CePt4In [F-43m], -2% biaxial strain in the (001) plane / DFT-HSE06 / cell volume per atom: 17.9 Å3/atom
LiNbO3-type SnZnO3 [R3c] / DFT-HSE06 / calculated band gap: 3.15 eV; vs experiment: band gap 3.4 eV
tetragonal AuPdSb4 [P4/mmm] / DFT-PBEsol / cell volume per atom: 24.6 Å3/atom
monoclinic ordered SnS0.25Se0.75 [C2/m] / DFT-r2SCAN / a-axis lattice constant: 13.98 Å / unit cell dimension b: 4.224 Å / unit-cell edge length c: 7.304 Å / ρ_calc: 5.813 g/cm^3 / mean nearest-neighbour distance: 2.957 Å / lattice parameter β (conventional cell): 99.97 deg
tetragonal ZnSc2GdN [P4/mmm] / DFT-r2SCAN / ΔH_f: -0.97 eV/atom
rhombohedral CsBr3 [R-3m] / HLE17 / CBM effective mass: 1.86 m_0
monoclinic Mn8PtPdCo2 [C2/m] / DFT-HSE06 (remark: doubtful: the cell isn't fully relaxed) / ΔH_f: -0.19 eV/atom
cubic BaKP [F-43m], -1.2% equibiaxial strain in (110) / AM05 / calculated band gap: 1.20 eV
rhombohedral Zn2Ga3Y3N2 [R-3m] / DFT-HSE06 / calculated band gap: 0.00 eV
cubic PbHg3Te4 [P-43m] / MN12-SX / calculated lowest direct band-gap energy E_dir: 1.029 eV
Al7PAs4Sb2 [R3m] / DFT-PBEsol / frequency of the lowest Γ-point optical mode (negative values denote imaginary frequencies): 34.35 cm^-1
tetragonal Ag3Ba2YO6 [P4/mmm], at 8 GPa / DFT-r2SCAN / ΔV/V: -7.269 %
monoclinic AsS2 [C2/m] / GW (G₀W₀@r2SCAN) / calculated band gap: 1.63 eV
Rb2MoOCl5 [I4mm] / DFT-r2SCAN / magnetic moment: 0.11 μB/atom
tetragonal AlIrTcTa [P4_2/mmc] / DFT-PBEsol / calculated band gap: 0.00 eV
monoclinic FeMn3Ge2F12 [C2], keeping the Mn3FeSn2F12 lattice / r2SCAN+rVV10 / maximum local spin moment: 4.333 μB
La2VAlO6 [P4/mmm] / DFT-PBEsol / frequency of the lowest Γ-point optical mode (negative values denote imaginary frequencies): -115.3 cm^-1
orthorhombic Pd4LaSi [Cmmm] / DFT-r2SCAN / reflectivity R(λ = 589 nm): 59.77 % / 589 nm refractive index: 2.338 / 589 nm extinction coefficient: 3.479 / 193 nm refractive index: 1.354 / 193 nm extinction coefficient: 1.497
tetragonal InAlCuAgSe4 [I-4] / DFT-r2SCAN / ΔH_f: -0.63 eV/atom
orthorhombic Cd4SeTeS2 [Amm2] / GLLB-SC / calculated band gap: 1.04 eV
monoclinic NiPtCo6 [C2/m], +2.4% [100] uniaxial strain / DFT-PBEsol / cell volume per atom: 11.2 Å3/atom
La8Pd2Ag [C2/m] / PET-MAD-S 1.6 (machine-learned potential) / ΔH_f: -0.33 eV/atom
rock salt RbF / DFT-PBEsol / average ε_∞: 2.142 / direction-averaged n(0): 1.464 / optical anisotropy Δn (n_e − n_o): 0.000; vs experiment: electronic permittivity 1.93 (square of refractive index), refractive index 1.396 (at 589 nm, 298 K)
monoclinic Bi2MgO4 [C2/m], keeping the CdBi2O4 lattice / DFT-HSE06 / calculated lowest direct band-gap energy E_dir: 3.197 eV / hole effective mass (harmonic mean over directions): 1.262 m_0